Simulation summary

Ti5Ru4Pd [P4/mmm], neutral Pd vacancy, 40-atom cell, from the pure elements by GGA-PBEsol => formation energy 1.80 eV
Pb2ScBa3O9 [No. 164], neutral Ba-site vacancy (site 2 of 2), 30-atom supercell, elemental reference states by LDA (remark: doubtful: it includes the strain energy of another functional's geometry) => formation energy 10.23 eV
CuAgBa2 [No. 2], neutral Ag-site vacancy, 32-atom supercell, elemental reference states by WC (remark: doubtful: it includes the strain energy of another functional's geometry) => formation energy 1.19 eV
AlGa6AsSb6 [No. 160], neutral Al antisite on the Sb site (site 5 of 6), 42-atom supercell, elemental reference states by PET-MAD-S 1.6 (machine-learned potential) => formation energy 1.70 eV
InCu4Ca [No. 216], neutral Ca-site vacancy, 24-atom supercell, elemental reference states by r²SCAN+SOC (remark: doubtful: it includes the strain energy of another functional's geometry) => formation energy 2.16 eV
Al4Sc3YN8 [No. 8], neutral interstitial O, 48-atom supercell, elemental reference states by GGA-PBEsol (remark: doubtful: the cell isn't fully relaxed) => formation energy -0.62 eV
Al3AgSc4 [No. 47], neutral Ag antisite on the Al site (site 1 of 2), 32-atom supercell, elemental reference states by r²SCAN => formation energy 0.44 eV
Zn5CdS5Se [No. 8], neutral S-site vacancy (site 2 of 5), 36-atom supercell, elemental reference states by r²SCAN => formation energy 3.90 eV
Hf5Se4 [No. 87], neutral Hf-site vacancy (13-fold site), 27-atom supercell, Hf-rich conditions by PET-OMAD-S (machine-learned potential) => formation energy 1.41 eV
Cd6STe5 [C222], neutral S-on-Te antisite (site 1 of 3), 24-atom cell, from the pure elements by r²SCAN => formation energy -0.24 eV
YbPt2 [Fd-3m], neutral Pt vacancy, 24-atom cell, Yb-rich by PET-OMat-S (machine-learned potential) => formation energy 0.57 eV
AgCu8In3 [Cm], neutral In vacancy (next to 3 Ag, 12 Cu and 1 In), 36-atom cell, from the pure elements by HSE06 (remark: doubtful: it includes the strain energy of another functional's geometry) => formation energy 1.71 eV
Zn13Al2 [R-3m], neutral H interstitial, 30-atom cell, Al-rich by GGA-PBEsol => formation energy 1.21 eV
In2NiY6 [No. 189], neutral Y interstitial, 27-atom supercell, elemental reference states by MACE-MPA-0 (machine-learned potential) => formation energy 1.85 eV
YZnGa2 [P4/mmm], neutral Zn-on-Ga antisite, 32-atom cell, from the pure elements by GGA-PBEsol => formation energy 0.46 eV
spinel MgSc2Se4 [Fd-3m], neutral Mg interstitial, 28-atom cell, from the pure elements by r²SCAN => formation energy 0.96 eV